Simulation summary

Formula & Symmetry & Method & Remark & Result \\
\hline
Bi₂OSe₂ & P4/nmm & HSE06 hybrid DFT & - & calculated energy band gap 1.1 eV \\
(011̄2)-oriented In₂Te surface & P3̄m1 & r2SCAN+rVV10 & - & γ_surf 0.4 J/m² \\
Sc₄TiN₅ & I4/m & r2SCAN meta-GGA & - & reflectivity difference ΔR between polarisations at λ = 555 nm 2 points \\
Nd₂Co₃Al₉ & Cmcm & DFT (PBEsol) & 4f moments left out & total magnetic moment per atom 0.0 μ_B/atom \\
Ba2YReO6 & Fm-3m & r2SCAN meta-GGA & - & bulk elastic modulus 154 GPa \\
BeAl2S4 & I-42m & strained cells' levels (r2SCAN, without spin-orbit coupling) & - & deformation potential constant for holes 1.5 eV \\
Mn₃FeS₆ & Pm & HSE06 hybrid DFT & - & V/N 19 Å3/atom \\
Ba3Ga2Ge2 & Immm & r2SCAN meta-GGA & - & density 5.29 g/cm^3; decomposition energy ΔEd (compound minus competing phases) -18 meV per atom; cohesive energy Ec 3.47 eV atom⁻¹; DOS(EF) 0.33 per eV per atom \\